Simulation summary

At the GGA-PBEsol level, K3PS4 (space group I-43m) shows an electron effective mass of 0.71 m_0.
At the MS2 level, CdCu2I4 (space group I-42m) shows an electron effective mass of 0.26 m_0.
At the r²SCAN+rVV10 level, Al5P3AsSb (space group R3m) shows an electron effective mass of 0.33 m_0.
According to r²SCAN, ZrMg2O4 (space group C2/m) has an electron effective mass of 0.85 m_0.
According to r²SCAN, BiNa2CsF6 (space group R3) has an electron effective mass of 0.86 m_0.
According to OFR2, Ga2Si2O7 (space group Fd-3m) has an electron effective mass of 0.27 m_0.
At the LDA level, CaGeF6 (space group R-3m) shows an electron effective mass of 0.56 m_0.
At the GGA-PBEsol level, TaNi2PO7 (space group Cm) (remark: not the ground state; doubtful) shows an electron effective mass of 2.01 m_0.
According to r²SCAN+rVV10, Zn2HgCdS4 (space group R3m) has an electron effective mass of 0.14 m_0.
According to LDA, Zn3CdSTe3 (space group R3m) has an electron effective mass of 0.09 m_0.
According to GGA-PBEsol, scandium aluminate (ScAlO3) (space group R-3) has an electron effective mass of 2.51 m_0.
At the LDA level, Cd2Pb2S3Se (space group R-3m) shows an electron effective mass of 0.18 m_0.
According to r²SCAN+rVV10, NiCuGe3O8 (space group Cm) (remark: doubtful) has an electron effective mass of 5.03 m_0.
At the GGA-PBEsol level, RbKAs2F8 (space group C2) shows an electron effective mass of 1.80 m_0.
At the GGA-PBEsol level, TaSc2LiO6 (space group R3) (remark: doubtful) shows an electron effective mass of 3.12 m_0.
At the GGA-PBEsol level, ZnHg2Be2S5 (space group I-4m2) shows an electron effective mass of 0.15 m_0.
According to GGA-PBEsol, lithium indium oxide (LiInO2) (space group I-42d) has an electron effective mass of 0.31 m_0.
According to r²SCAN+rVV10, GeBi2SeTe3 (space group R3m) (remark: doubtful: the gap is so narrow that the bands may be inverted) has an electron effective mass of 0.17 m_0.
At the r²SCAN level, GaSbSSe3 (space group P1) shows an electron effective mass of 0.77 m_0.
According to TASK, ordered Si0.5Ge0.1Sn0.4 (space group I-4m2) has an electron effective mass of 0.18 m_0.
According to r²SCAN, InNbF6 (space group Fm-3m) (remark: doubtful) has an electron effective mass of 7.47 m_0.
According to r²SCAN+D4, Zn3Hg2MgSe6 (space group P3m1) has an electron effective mass of 0.08 m_0.
At the r²SCAN+D3(BJ)-ATM level, TiZrSe3S3 (space group Pm) (remark: doubtful) shows an electron effective mass of 0.86 m_0.
At the r²SCAN level, YAlN2 (space group P2/m) shows an electron effective mass of 0.35 m_0.